Formula & Space group & System & Method & Remark & Result \\
\hline
Cs4Cd5PdS8 & C2 & - & hybrid DFT (HSE06) & - & calculated band gap 2.4 eV \\
Pd3Mg2F15 & No. 2 & - & DFT (r2SCAN) & - & shear modulus 31 GPa; Young's modulus 73 GPa \\
Pd2Ni(031) surface & No. 71 & - & DFT (r2SCAN) & - & surface energy 1.6 J/m² \\
Sc2Ir5AlB2 & Pmmm & - & the RPA on formation and cohesion (on r2SCAN's orbitals) & - & cohesive energy by the RPA 6.50 eV per atom; formation energy by the RPA -0.64 eV per atom \\
Al3Pt2V & No. 164 & - & DFT (r2SCAN) & the magnetic order is undecided & largest atomic moment 2.14 μB; magnetisation 0.02 T; size of the spin polarisation at Fermi level 6 % \\
VMg3N2Se2 & No. 63 & - & r2SCAN+rVV10 & the magnetic order is undecided & largest atomic moment 0.61 μB; magnetisation 0.00 T; size of the spin polarisation at Fermi level 0.00 % \\
Sc2MnN3 & No. 12 & - & DFT (r2SCAN) & - & formation energy -1.6 eV per atom \\
Sc3Ge2 & No. 194 & - & DFT (r2SCAN) & - & net magnetic moment 0.0 μB per atom \\
cubic Laves phase Ni2Y(210) surface & - & spin polarization neglected & DFT (r2SCAN) & - & surface energy 1.7 J/m² \\
Ru3Cr & No. 194 & double counting: fixed, bands: pbesol, kelvin: 600 & PBEsol+DMFT at 600 K with a fixed double counting, paramagnetic & - & paramagnet's gap by DMFT 0.0 eV; mass enhancement by DMFT 1.26; electronic heat capacity coefficient γ by DMFT, per formula unit 13.9 mJ/(mol K²); paramagnet's largest lasting local moment along one axis by DMFT 0.50 μB; largest instantaneous local moment along one axis by DMFT 2.16 μB \\
Nb2Fe & P4/mmm & - & DFT (r2SCAN) & - & shear modulus 56 GPa; Young's modulus 151 GPa \\
HgNaAs(010) surface & No. 70 & - & r2SCAN+rVV10 & - & surface energy 0.4 J/m² \\
NiFe3(110) surface & No. 225 & - & DFT (r2SCAN) & - & surface energy 2.3 J/m² \\
PtCu2Y2SrBa2O10 & No. 12 & - & r2SCAN+U & - & formation energy -2.5 eV per atom \\
LaY2H6 & I4/mmm & - & derived from the RPA on formation and cohesion (on r2SCAN's orbitals) & - & formation energy per H atom by the RPA -1.09 eV \\
Mn2SiO6 & No. 58 & - & hybrid DFT (HSE06) & - & volume 9 Å³ per atom \\